Calculated properties

Rb₃Ca₂H₇ (I4/mmm) by r²SCAN → shortest Ca–H distance 2.25 Å, shortest Rb–H distance 2.90 Å
Ta₂FeNi (Amm2) by r²SCAN → average volume of tantalum atoms by Bader partitioning 14.1 Å3, average volume of iron atoms by Bader partitioning 14.4 Å3, average volume of nickel atoms by Bader partitioning 14.3 Å3